DFT results

Calculations on Au_Ta in B-Ta2O5 (C2/c) (1 of 12 replaced) with GGA-PBEsol yield a substitutional energy of 11.56 eV. With GGA-PBEsol, we obtain for Ti2Al (100) (Pnma) (d_slab = 10.2 Å) a surface energy per unit area of 2.13 J/m2. With DFT-LDA, we obtain for B3PAsSb (010) (Cm) (d_slab = 3.4 Å) (remark: doubtful: it includes the strain energy of another functional's geometry) a surface energy per unit area of 1.28 J/m2. Calculations on ZrTi5C6 (P-3m1) with TASK yield a DOS within ~0.4 eV of E_F of 0.124 states/eV per atom. With GGA-PBEsol, we obtain for U4Ir4GaSn (P4/m) a density ρ of 16.18 g/cc, a ⟨d_NN⟩ of 2.741 angstrom, a cell length a of 7.464 angstrom, a c of 3.518 angstrom, an average distance between Sn and its 14 nearest neighbours of 3.251 angstrom and an average distance between Ga and its 14 nearest neighbours of 3.163 angstrom. With r²SCAN+SOC, we obtain for a neutral Ti vacancy in Hf2NbTi2C5 (R-3m) (40-atom cell) a DOS within ~0.4 eV of E_F of 0.228 states/eV per atom. With MACE-MPA-0 (machine-learned potential), we obtain for Cu2SiSeTe2 (010) (Cmc21) (d_slab = 3.5 Å) a surface energy per unit area of 0.20 J/m2. With GGA-PBEsol, we obtain for a neutral C vacancy (next to 3 Ta and 3 Ti) in Ta3Ti2C5 (R-3m) (40-atom cell, from the pure elements) an energy of formation of 0.80 eV. Calculations on AgCd2GaSe4 (010) (Cm) (d_slab = 4.2 Å) with GGA-PBEsol yield an IP of 5.64 eV. With MS-PBEl, we obtain for Cu2Co2Al7 (C2/m) a DOS within ~0.4 eV of E_F of 0.344 states/eV per atom. Calculations on Sr2AsCl (R-3m) with HSE yield a calculated E_gap of 2.05 eV. Calculations on the (11-20) surface of RuIrPd (P3m1) (8.1 Å film) with r²SCAN+SOC yield an E_vac − E_F of 4.67 eV. With rVV10, we obtain for ordered HfTaSe3.5Te0.5 (Pm) a DOS within ~0.4 eV of E_F of 0.404 states/eV per atom. Calculations on Al_Ni (next to 4 Co, 4 Ir and 4 Ni) in MoIrCo3Ni3 (P-4m2) (1 of 12 replaced) with GGA-PBEsol yield a cell length a of 3.573 angstrom, a c of 7.157 angstrom, an average distance from the dopant site to its 12 nearest neighbors of 2.565 angstrom and a relative change in volume per atom of 0.839 %. With r²SCAN, we obtain for a (010) film of W2Ga2Al7 (about 12 Å thick (on the ordered crystal's own axes)) an E_vac − E_F of 4.09 eV. Calculations on IrB (11-20) (P-6m2) (d_slab = 10.6 Å) with SOGGA yield a DOS within ~0.2 eV of E_F of 0.466 states/eV per atom. With TM, we obtain for a thin (10-10)-oriented layer of YbZnPb (approx. thickness 8 Å, Hg instead of the outermost Zn) an E_vac − E_F of 4.37 eV. With rVV10, we obtain for a nanosheet of InS (R-3m) (4 monolayers) an energy of cleavage of 0.33 J/m2. With GGA-PBEsol, we obtain for Pd8CuIn2 (C2/m) a formation energy from the elements of -0.30 eV per atom. With BEEF-vdW, we obtain for HfV2SnS8 (Pm) (remark: doubtful: it relaxed to a cell whose proportions differ from the given one's by over 8%) a DOS within ~0.4 eV of E_F of 0.427 states/eV per atom, a spin polarization near the Fermi level of 68.27 % and a max. atomic spin moment m_s of 1.117 Bohr magnetons. With r²SCAN+SOC, we obtain for Ga_Al (next to 3 Ag and 9 Al) in AgAl (R-3m) (1 of 16 replaced) (remark: doubtful: it includes the strain energy of another functional's geometry) a substitutional energy of 0.15 eV. Calculations on La substituting for Y in YAlO3 (Pnma) (1 in 8) with mBEEF (remark: doubtful: it includes the strain energy of another functional's geometry) yield a substitutional energy of 0.56 eV. With HSE, we obtain for boron incorporated on the zinc sublattice in pyrite-type ZnO2 (1/8 substitution) a substitutional energy of 0.62 eV. Measurements on U2PN2 (P-3m1) find an ordered moment of 1.7 μB (for U, 4.2 K). Calculations on U2PN2 (P-3m1) with DFT-LDA yield a DOS within ~0.2 eV of E_F of 1.813 states/eV per atom, a spin polarization near the Fermi level of 27.74 % and a max. atomic spin moment m_s of 0.369 Bohr magnetons.